Simulation summary

r2SCAN+rVV10 run on V₂Nb₃Ge₃C (P6₃/mcm, hexagonal), (21-30)-oriented surface finished: WF = 4.7 eV
r2SCAN run on Li2CdSiSe4 (Pnma) finished: mass density = 3.93 g/cc, E_hull (compound itself excluded from the hull) = 33 meV atom⁻¹, cohesion energy = 3.32 eV/atom